Simulation summary

* CGe6Sn [P3m1], +2% [0001] uniaxial strain: DFT-PBEsol density of states within about 0.2 eV of the Fermi energy 0.071 states/eV per atom, total energy per atom referenced to zero strain 4.342 meV atom⁻¹, uniaxial stress σ (positive in tension) 3.251 GPa
* Pb2CuWO6 [I4/m]: DFT-PBE density of states within about 0.2 eV of the Fermi energy 0.295 states/eV per atom
* ThZn2 [P6/mmm], +2.4% shear deformation between [1-100] and [11-20]: WC density of states within about 0.2 eV of the Fermi energy 1.099 states/eV per atom
* AlN2W [P3m1], biaxially strained by -1.2% in the (0001) plane: AM05 density of states within about 0.2 eV of the Fermi energy 0.647 states/eV per atom, average Fermi velocity 2.495 10⁵ m/s, total energy per atom referenced to zero strain 4.828 meV atom⁻¹, average in-plane normal stress (+ tensile, − compressive) -5.850 GPa
* CdPt2Sr2 [Immm], +6.75% shear deformation between [100] and [010]: DFT-PBEsol density of states within about 0.2 eV of the Fermi energy 0.444 states/eV per atom, total energy per atom referenced to zero strain 12.88 meV atom⁻¹, tangential stress 2.583 GPa
* Al4Mo2NiRh [R-3m], under 12 GPa pressure: DFT-r2SCAN density of states within about 0.2 eV of the Fermi energy 0.883 states/eV per atom
* CSiTiW [R3m]: rSCAN density of states within about 0.2 eV of the Fermi energy 0.684 states/eV per atom, average Fermi velocity 3.937 10⁵ m/s
* Ba2BiO6Ta [P4/mmm]: DFT (LDA) density of states within about 0.2 eV of the Fermi energy 0.083 states/eV per atom
* Se5TaV [I4mm], under 2 GPa pressure: rev-vdW-DF2 density of states within about 0.2 eV of the Fermi energy 0.659 states/eV per atom
* body-centered cubic Ni: DFT-PBEsol density of states within about 0.2 eV of the Fermi energy 1.707 states/eV per atom, average Fermi velocity 2.582 10⁵ m/s, spin polarisation near the Fermi level -66.39 %, maximum site-projected spin moment 0.576 μB, E − E_fcc 107.8 meV atom⁻¹; vs experiment: Ni (fcc, Fm-3m): ordered moment 0.6 μB (for Ni, 0 K, neutron diffraction)
* Cd2SSe [P4/nmm]: DFT (LDA) density of states within about 0.2 eV of the Fermi energy 0.220 states/eV per atom
* S6Ta2W [Cm], biaxially strained by +2% in the (001) plane: DFT (LDA) density of states within about 0.2 eV of the Fermi energy 0.553 states/eV per atom
* TaWO4 [Cmmm]: WC (remark: doubtful) density of states within about 0.2 eV of the Fermi energy 0.423 states/eV per atom
* Mo2P4TaW [Pmm2]: DFT-PBEsol density of states within about 0.2 eV of the Fermi energy 0.366 states/eV per atom
* C2Hf2N3Ti3 [Cm]: DFT-PBEsol density of states within about 0.2 eV of the Fermi energy 0.304 states/eV per atom
* 1T'-TaTe2, biaxially strained by -0.5% in the (001) plane: LDA+SOC density of states within about 0.2 eV of the Fermi energy 0.392 states/eV per atom